ωB97X-D3(BJ) gives gaseous benzotriazole⁻ (doublet, anion of: benzotriazole) (remark: more diffuse functions might bind the anion more; the ion is at best metastable) a shortest N–N bond length of 1.331 Å and a d<sub>max</sub>(N–N bond) of 1.392 Å.